AsIn$_3$Se$_3$ in R3m, no. 160 by r2SCAN+rVV10 -> density 5.46 g/cm^3, energy relative to the most stable decomposition products 1 meV/atom, E$_{coh}$ per atom 3.31 eV/atom
Ni$_2$ScZr$_2$ in R-3, no. 148, (10-11) face, non-spin-polarized by DFT (r2SCAN) -> surface formation energy 1.72 J/m2
Sn2O(SO4) in P-421c by DFT (r2SCAN) -> K$_0$ 23 GPa
N$_6$Sr$_3$U$_2$ in C2/m, no. 12 by DD-r2SCANH with spin-orbit coupling -> DD-r²SCANH E$_g$(min. direct) − E$_g$(fundamental) 0.01 eV
C$_2$TaTi in I4$_1$/amd, no. 141, (001) face by DFT (r2SCAN) -> WF 3.71 eV
ordered Ge$_{0.5}$Si$_{0.5}$ in R-3m, no. 166 by DFT (r2SCAN) -> K$_0$ 84 GPa
Al$_2$HfO$_5$ in Cmcm, no. 63, ion: Cu, by: interstitial, directions: 1 by HSE06 (on a learned potential's structures, which DFT didn't relax again where its forces were small, with any size correction from that potential's own relaxations, and in HSE06's lattice) (remark: here with no correction for the supercell's size) -> copper interstitial migration energy along the most favorable pathway (HSE06) 0.78 eV
Te$_{10}$V$_7$ in C2/m, no. 12 by r2SCAN+rVV10 (on a learned potential's structures, which DFT didn't relax again where its forces were small, with any size correction from that potential's own relaxations) -> migration energy E$_m$ of H_i along the easiest route 0.46 eV
boron nitride in R3m, no. 160 by hybrid DFT (HSE06) -> calculated bandgap 6.98 eV; vs measured: BN (hexagonal, P63/mmc): band gap = 6.4 eV (approximate)
Ca$_7$GeSb$_{16}$Zn$_{16}$ in C2/m, no. 12 by HSEsol -> calculated bandgap 0.57 eV
AgP$_2$S$_6$V in P2/c, no. 13 by r2SCAN+rVV10 -> rigidity modulus 15 GPa, modulus of elasticity 38 GPa
AlIr$_2$Sb$_2$Ta in I-42d, no. 122, (110) face by r2SCAN+rVV10 -> WF 4.54 eV
Sc2Mo3O12 in Ia-3d by DFT (r2SCAN) -> average volume per atom 16.6 Å^3/atom
O$_6$RbTaW in Pnma, no. 62 by DFT (r2SCAN) -> average volume per atom 16.4 Å^3/atom
ferrous telluride in Cmc2$_1$, no. 36 by r2SCAN+rVV10 -> density 5.50 g/cm^3, energy relative to the most stable decomposition products 209 meV/atom, E$_{coh}$ per atom 3.61 eV/atom; vs measured: FeTe (P4/nmm): cohesive energy = 650 kJ/mol (heats of formation); FeTe (tetragonal, P4/nmm): density = 6.8 g/cm³ (298 K)
Ac$_{10}$HN$_9$ in P4/m, no. 83, rich: N by r2SCAN+rVV10 -> γ$_{surf}$ for the energetically favoured termination of the easiest face under N-richest conditions 0.70 J/m2